First-principles data

r²SCAN+rVV10 run on amorphous SiO2 with 4.1 OH per nm², TiI4 adsorbed on a full inhibitor layer of (dimethylamino)trimethylsilane (bound by SiMe3(NMe2) + H* → SiC3H9* + C2H7N; 2.8 per nm²), 1.45 nm² cell (remark: one patch of a glass that a learned potential made; the slab has a lower form) finished: smallest separation between an I atom of the molecule and an H atom of an inhibitor = 3.20 Å, height of the precursor's Ti relative to the undisturbed layer's topmost non-H atom = 2.5 Å, Bader charge of the adsorbate = 0.03 e
r²SCAN+rVV10 run on clean Ru(0001) surface, TiI4 adsorbed on a full inhibitor layer of butanethiol (bound by BuSH → C4H9S* + ½ H2; 5.7 per nm²), less one molecule per cell,, supercell area of 1.57 nm² (remark: the adsorbed precursor is ionized, so this holds only at about one per cell) finished: smallest separation between an I atom of the molecule and an H atom of an inhibitor = 2.97 Å, height of the precursor's Ti relative to the undisturbed layer's topmost non-H atom = 1.0 Å, Bader charge of the adsorbate = -0.51 e